{"compound": "amorphous InGaZnO4", "system": "O atom (of a hydroxyl; neighbours Ga at 1.88 Å (which has 4 O), Zn at 2.10 Å (5 O), Zn at 2.23 Å (5 O); H at 0.973 Å; 0.97 Å from the defect) at interstitial H (charge +1; as a hydroxyl; nearest metals Ga at 2.4 Å, Zn at 2.5 Å, Zn at 2.7 Å, Zn at 2.8 Å and Ga at 2.9 Å)", "method": "r2SCAN with half a core hole", "remark": "such values missed their lab check; a learned potential made the glass; includes a lasting rearrangement of the glass", "O K-edge onset energy relative to that of the same atom in the defect-free cell [eV]": 2.67, "change in oxygen K-edge X-ray absorption centroid energy from that of the same atom without the defect [eV]": 1.07}
{"compound": "amorphous mixed oxide of indium, gallium and zinc in the atomic proportions 1:1:4", "system": "O atom (of a hydroxyl; neighbours Zn at 2.01 Å (which has 4 O), Zn at 2.09 Å (5 O), In at 2.21 Å (6 O); H at 0.974 Å; 0.97 Å from the defect) at interstitial H (charge +1; as a hydroxyl; nearest metals Zn at 2.3 Å, Zn at 2.5 Å, Zn at 2.5 Å, In at 2.6 Å and Ga at 2.7 Å)", "method": "LAK with a full core hole on r2SCAN geometries", "remark": "such values missed their lab check; a learned potential made the glass", "O K-edge onset energy relative to that of the same atom in the defect-free cell [eV]": 2.01, "change in oxygen K-edge X-ray absorption centroid energy from that of the same atom without the defect [eV]": 1.15}